We ran LAK + Boltzmann transport with a constant mean free path on IrGe₄ in No. 152 (DFT-r2SCAN optimised crystal structure) (remark: the same calculation in r2SCAN missed its lab check; so anisotropic that a polycrystal's value can lie far from the mean) and found that its low-field ordinary Hall constant at 295 K for a field applied along the a direction (positive if hole-like) is 8.47 ×10⁻¹⁰ m³/C, its low-field ordinary Hall coefficient RH at 295 K for B ∥ c is 42.3 ×10⁻¹⁰ m³/C and its directional mean of the ordinary Hall coefficient for ωcτ ≪ 1 at 295 K (RH < 0 for electrons) is 19.7 ×10⁻¹⁰ m³/C. We ran r2SCAN + Boltzmann transport with a constant mean free path on Sn₆Ru₃Ba in No. 63 (r²SCAN geometry, c < a < b setting) (remark: this method missed its lab check; so anisotropic that a polycrystal's value can lie far from the mean) and found that its low-field ordinary Hall constant at 295 K for a field applied along the a direction (positive if hole-like) is -4.36 ×10⁻¹⁰ m³/C, its initial slope dρ_H/dB of the ordinary Hall resistivity for B ∥ b at 295 K (negative if electron-like) is 6.43 ×10⁻¹⁰ m³/C, its low-field ordinary Hall coefficient RH at 295 K for B ∥ c is 18.6 ×10⁻¹⁰ m³/C and its directional mean of the ordinary Hall coefficient for ωcτ ≪ 1 at 295 K (RH < 0 for electrons) is 6.91 ×10⁻¹⁰ m³/C. We ran PBEsol + Boltzmann transport with a constant mean free path on CsCl-type RuSi in Pm-3m (r2SCAN structure) (remark: the same calculation in r2SCAN missed its lab check; the mean Hall coefficient's sign depends on the scattering that is assumed) and found that its ordinary Hall coefficient for ωcτ ≪ 1 at 295 K (RH < 0 for electrons) is -1.74 ×10⁻¹⁰ m³/C. We ran r2SCAN + spin-orbit coupling + Boltzmann transport with a constant mean free path on orthorhombic tungsten phosphide (structure optimized with r2SCAN, axes chosen so that c > a > b) (remark: the same calculation in r2SCAN missed its lab check; so anisotropic that a polycrystal's value can lie far from the mean) and found that its low-field ordinary Hall constant at 295 K for a field applied along the a direction (positive if hole-like) is -3.27 ×10⁻¹⁰ m³/C, its initial slope dρ_H/dB of the ordinary Hall resistivity for B ∥ b at 295 K (negative if electron-like) is -6.70 ×10⁻¹⁰ m³/C, its low-field ordinary Hall coefficient RH at 295 K for B ∥ c is 2.91 ×10⁻¹⁰ m³/C and its directional mean of the ordinary Hall coefficient for ωcτ ≪ 1 at 295 K (RH < 0 for electrons) is -2.35 ×10⁻¹⁰ m³/C. We ran HSE06 + Boltzmann transport with a constant mean free path on Ta₆S in No. 2 (structure optimized with r2SCAN, axes chosen so that b > c > a) (remark: the same calculation in r2SCAN missed its lab check; the mean Hall coefficient's sign depends on the scattering that is assumed) and found that its directional mean of the ordinary Hall coefficient for ωcτ ≪ 1 at 295 K (RH < 0 for electrons) is 3.97 ×10⁻¹⁰ m³/C. When Pt₂LaSi₂ in No. 129 (DFT-r2SCAN optimised crystal structure) is calculated with HSE06 + Boltzmann transport with a constant mean free path (remark: the same calculation in r2SCAN missed its lab check; the mean Hall coefficient's sign depends on the scattering that is assumed; so anisotropic that a polycrystal's value can lie far from the mean), the low-field ordinary Hall constant at 295 K for a field applied along the a direction (positive if hole-like) is -0.863 ×10⁻¹⁰ m³/C, the low-field ordinary Hall coefficient RH at 295 K for B ∥ c is 0.622 ×10⁻¹⁰ m³/C and the directional mean of the ordinary Hall coefficient for ωcτ ≪ 1 at 295 K (RH < 0 for electrons) is -0.368 ×10⁻¹⁰ m³/C. We ran r2SCAN + Boltzmann transport with a constant mean free path on CaCu5-type Cu₅La (DFT-r2SCAN optimised crystal structure) (remark: this method missed its lab check; a component's sign depends on the scattering that is assumed; so anisotropic that a polycrystal's value can lie far from the mean) and found that its low-field ordinary Hall constant at 295 K for a field applied along the a direction (positive if hole-like) is -0.684 ×10⁻¹⁰ m³/C, its low-field ordinary Hall coefficient RH at 295 K for B ∥ c is -7.28 ×10⁻¹⁰ m³/C and its directional mean of the ordinary Hall coefficient for ωcτ ≪ 1 at 295 K (RH < 0 for electrons) is -2.88 ×10⁻¹⁰ m³/C. When Ru₂LuSi₂ in No. 139 (DFT-r2SCAN optimised crystal structure) is calculated with PBEsol + Boltzmann transport with a constant mean free path (remark: the same calculation in r2SCAN missed its lab check), the low-field ordinary Hall constant at 295 K for a field applied along the a direction (positive if hole-like) is 1.53 ×10⁻¹⁰ m³/C, the low-field ordinary Hall coefficient RH at 295 K for B ∥ c is 1.26 ×10⁻¹⁰ m³/C and the directional mean of the ordinary Hall coefficient for ωcτ ≪ 1 at 295 K (RH < 0 for electrons) is 1.44 ×10⁻¹⁰ m³/C. We ran r2SCAN + spin-orbit coupling + Boltzmann transport with a constant mean free path on YCoAl2 in Cmcm (r2SCAN structure, axes a < c < b) (remark: the same calculation in r2SCAN missed its lab check) and found that its low-field ordinary Hall constant at 295 K for a field applied along the a direction (positive if hole-like) is -2.71 ×10⁻¹⁰ m³/C, its initial slope dρ_H/dB of the ordinary Hall resistivity for B ∥ b at 295 K (negative if electron-like) is 1.31 ×10⁻¹⁰ m³/C, its low-field ordinary Hall coefficient RH at 295 K for B ∥ c is -1.91 ×10⁻¹⁰ m³/C and its directional mean of the ordinary Hall coefficient for ωcτ ≪ 1 at 295 K (RH < 0 for electrons) is -1.10 ×10⁻¹⁰ m³/C. When AlZr₅Sb₃ in No. 193 (DFT-r2SCAN optimised crystal structure) is calculated with PBEsol + Boltzmann transport with a constant mean free path (remark: the same calculation in r2SCAN missed its lab check), the low-field ordinary Hall constant at 295 K for a field applied along the a direction (positive if hole-like) is 5.26 ×10⁻¹⁰ m³/C, the low-field ordinary Hall coefficient RH at 295 K for B ∥ c is -8.65 ×10⁻¹⁰ m³/C and the directional mean of the ordinary Hall coefficient for ωcτ ≪ 1 at 295 K (RH < 0 for electrons) is 0.621 ×10⁻¹⁰ m³/C. We ran HSE06 + Boltzmann transport with a constant mean free path on Bi₃Ba in No. 221 (DFT-r2SCAN optimised crystal structure) (remark: the same calculation in r2SCAN missed its lab check; without dispersion, so weakly bound layers or chains may lie too far apart; the lattice has imaginary phonons at 295 K in one or more functionals) and found that its ordinary Hall coefficient for ωcτ ≪ 1 at 295 K (RH < 0 for electrons) is 1.36 ×10⁻¹⁰ m³/C. When TaZn2 in P63/mmc (r2SCAN structure) is calculated with HSE06 + Boltzmann transport with a constant relaxation time (remark: the same calculation in r2SCAN missed its lab check on Hall coefficients for a constant mean free path; the mean Hall coefficient's sign depends on the scattering that is assumed), the low-field ordinary Hall constant at 295 K for a field applied along the a direction (positive if hole-like) is -7.49 ×10⁻¹⁰ m³/C, the low-field ordinary Hall coefficient RH at 295 K for B ∥ c is -12.5 ×10⁻¹⁰ m³/C and the directional mean of the ordinary Hall coefficient for ωcτ ≪ 1 at 295 K (RH < 0 for electrons) is -9.16 ×10⁻¹⁰ m³/C. We ran LAK + Boltzmann transport with a constant mean free path on AlPtCa in No. 62 (structure optimized with r2SCAN, axes chosen so that c > a > b) (remark: the same calculation in r2SCAN missed its lab check; the mean Hall coefficient's sign depends on the scattering that is assumed; so anisotropic that a polycrystal's value can lie far from the mean) and found that its low-field ordinary Hall constant at 295 K for a field applied along the a direction (positive if hole-like) is 0.481 ×10⁻¹⁰ m³/C, its initial slope dρ_H/dB of the ordinary Hall resistivity for B ∥ b at 295 K (negative if electron-like) is -4.28 ×10⁻¹⁰ m³/C, its low-field ordinary Hall coefficient RH at 295 K for B ∥ c is 1.96 ×10⁻¹⁰ m³/C and its directional mean of the ordinary Hall coefficient for ωcτ ≪ 1 at 295 K (RH < 0 for electrons) is -0.612 ×10⁻¹⁰ m³/C. We ran HSE06 + Boltzmann transport with a constant mean free path on Co₆HfGe₆ in No. 191 (DFT-r2SCAN optimised crystal structure) (remark: the same calculation in r2SCAN missed its lab check; so anisotropic that a polycrystal's value can lie far from the mean) and found that its low-field ordinary Hall constant at 295 K for a field applied along the a direction (positive if hole-like) is 0.307 ×10⁻¹⁰ m³/C, its low-field ordinary Hall coefficient RH at 295 K for B ∥ c is 4.78 ×10⁻¹⁰ m³/C and its directional mean of the ordinary Hall coefficient for ωcτ ≪ 1 at 295 K (RH < 0 for electrons) is 1.80 ×10⁻¹⁰ m³/C. When β-molybdenum digermanide in No. 139 (DFT-r2SCAN optimised crystal structure) is calculated with r2SCAN + Boltzmann transport with a constant mean free path (remark: this method missed its lab check; the mean Hall coefficient's sign depends on the scattering that is assumed; the bands' parts of the mean Hall coefficient nearly cancel, so unequal scattering could change even its sign), the low-field ordinary Hall constant at 295 K for a field applied along the a direction (positive if hole-like) is -23.8 ×10⁻¹⁰ m³/C, the low-field ordinary Hall coefficient RH at 295 K for B ∥ c is 41.2 ×10⁻¹⁰ m³/C and the directional mean of the ordinary Hall coefficient for ωcτ ≪ 1 at 295 K (RH < 0 for electrons) is -2.12 ×10⁻¹⁰ m³/C. When KB₆ (potassium hexaboride) in No. 221 (DFT-r2SCAN optimised crystal structure) is calculated with HSE06 + Boltzmann transport with a constant mean free path (remark: the same calculation in r2SCAN missed its lab check), the ordinary Hall coefficient for ωcτ ≪ 1 at 295 K (RH < 0 for electrons) is 3.41 ×10⁻¹⁰ m³/C.